1. CaBiO3 (space group R3): r2SCAN bulk/shear modulus ratio 2.39, longitudinal sound velocity 5.21 km s⁻¹, transverse elastic wave velocity vt 2.70 km s⁻¹, average speed of sound 3.02 km s⁻¹, Debye temperature 365 K, amorphous limit of the lattice thermal conductivity 0.97 W m⁻¹ K⁻¹
2. Mg2Ni (space group Fddd): r2SCAN minimum Ni–Ni interatomic distance 2.60 angstrom, minimum magnesium–nickel bond distance d_min 2.63 angstrom
3. Rb3CeBi2Se6 (space group C2/m): r2SCAN+rVV10 energy above hull (E_hull) 0.0 meV per atom, cohesive energy 3.63 eV/atom, ρ_calc 5.56 g/cm³, ΔHf (incl. SOC) -1.232 eV/atom
4. defect chalcopyrite cadmium indium selenide (space group I-4, tetragonal): r2SCAN+rVV10 electron effective mass m* 0.15 m_e [experiment: CdIn2Se4 (α, P-42m): electron mass 0.15 m_e (300 K, thermoelectric power)]
5. HfCaCl6 (space group P-31c, trigonal): r2SCAN+rVV10 volume per atom 28 Å^3/atom
6. CrW6V (space group Cmmm, orthorhombic): r2SCAN unscreened Drude plasma frequency ħω_p 6.39 eV, smallest principal Drude plasma energy ħω_p 6.19 eV, opaque-surface solar absorptance α_sol 37 %, light transmittance τv of a 10 nm layer 17 %, hyperbolic bandwidth 0.00 eV, absorptive part ε2 of the interband dielectric function averaged from 800 to 2500 nm 37
7. C12H18N4O (space group P-1): r2SCAN+rVV10 electron effective mass m* 4.30 m_e
8. NaNiZr2F11 (space group C2/m): r2SCAN+U mean Bader basin volume V_Bader of Na 8.3 Å3, mean Bader basin volume V_Bader of Ni 9.0 Å3, mean Bader basin volume V_Bader of Zr 9.5 Å3, mean Bader basin volume V_Bader of F 15.6 Å3
9. Tl3OF (space group P21/m, monoclinic): r2SCAN+rVV10 shifted to the HSE06 gap calculated absorption onset energy minus bandgap 0.37 eV, threshold energy for direct absorption of 10 per micrometer 2.00 eV, direct absorption coefficient at 589 nm 13 per μm, ideal solar conversion efficiency of a 0.5 micron thick PV cell without phonon-assisted absorption 21.9 %
10. ZrLaSb3 (space group Pbcm, orthorhombic), 121Sb Mössbauer spectrum: r2SCAN+rVV10 site-averaged isomer shift δIS (rel. to InSb) -0.11 mm/s
11. CePtGa3 (space group I4mm): r2SCAN calculated band gap 0.0 eV
12. Hf4CP2N (space group P-3m1, trigonal): r2SCAN R at λ = 450 nm 46 %, R at λ = 550 nm 47 %, R at λ = 633 nm 52 %, R at λ = 650 nm 52 %